Computed values

- ScZr4N4 (scandium zirconium nitride) [#87]: linear response in r2SCAN λ_ep 0.73
- Sc-Rh-Ga compound ScRhGa3 [#62], spin-orbit: if heavy: linear response in r2SCAN λ_ep 0.49
- C1 N3 Ti4 [#166]: linear response in r2SCAN λ_ep 0.60
- Ti3ZnN [Cmcm]: linear response in r2SCAN λ_ep 0.39
- Ba3Pd6In5 [Immm]: linear response in r2SCAN λ_ep 0.55
- Nb5GaB2 (niobium gallium boride) [#140]: linear response in r2SCAN λ_ep 0.30
- C2 Si1 Ti3 [#194]: linear response in r2SCAN λ_ep 0.39
- GaTi3N2 (gallium titanium nitride) [#194]: linear response in r2SCAN λ_ep 0.58
- As1 Cu3 Se4 [#121]: linear response in r2SCAN λ_ep 0.23
- Y-In compound YIn7 [#225]: linear response in r2SCAN λ_ep 0.86
- Zr-Zn-Al compound ZrZnAl2 [#123]: linear response in r2SCAN λ_ep 0.18
- V2GaC (vanadium gallium carbide) [#194]: linear response in r2SCAN λ_ep 0.32
- Sc4AsSe3 [Pm-3m]: linear response in r2SCAN λ_ep 0.51
- BaAg4Ge2 (barium silver germanide) [#166], spin-orbit: if heavy: linear response in r2SCAN λ_ep 1.18
- HfTi2N3 (hafnium titanium nitride) [#71]: linear response in r2SCAN λ_ep 0.81
- NbNiAs2 [Pnma]: linear response in r2SCAN λ_ep 0.30